Calculated properties

When Ga3OsY2 in Cm is calculated with r2SCAN meta-GGA, the density is 8.04 g/cm^3, the energy above the convex hull of competing phases is 87 meV atom⁻¹, the atomisation energy per atom is 4.73 eV atom⁻¹ and the density of states at the Fermi energy is 0.58 per eV per atom. We ran HSE06 hybrid DFT on MgK6Te4 in P63mc and found that its theoretical lowest direct bandgap is 2.73 eV. When alpha-Sn in Fd-3m is calculated with r2SCAN meta-GGA, the magnetization M is 0.00 μB/atom. When ordered Mg0.2Hg0.4Cd0.4Te in I-4m2 is calculated with r2SCAN+rVV10, the density is 6.22 g/cm^3, the energy above the convex hull of competing phases is 4 meV atom⁻¹ and the atomisation energy per atom is 2.32 eV atom⁻¹. When ε-titanium(II) oxide is calculated with r2SCAN meta-GGA, the shear modulus is 145 GPa and the E-modulus is 360 GPa. We ran r2SCAN+rVV10 on the (100) surface of BaSiTe3 in P-1 and found that its IP is 4.63 eV. When the (110) surface of ZnIr2Ta in I4/mmm is calculated with r2SCAN meta-GGA, the E_surf is 2.81 J m-2. When K3Sb in P63/mmc is calculated with diffusion Monte Carlo on cohesion (with LDA's fixed nodes, against r2SCAN), the change in cohesive energy on going from DFT to diffusion QMC is 0.01 eV atom⁻¹. We ran r2SCAN meta-GGA on the (20-23) surface of PdV2N in P63/mmc and found that its E_surf is 2.19 J m-2. When VNaCs2O4 in P21/m is calculated with r2SCAN meta-GGA, the magnetization M is 0.00 μB/atom. We ran derived from DFT (r2SCAN) on Cd2OS in I-42d and found that its Eg (r2SCAN starting point of G0W0) is 0.65 eV. We ran r2SCAN meta-GGA on L12 Co3Ti in Pm-3m and found that its magnetization M is 0.71 μB/atom.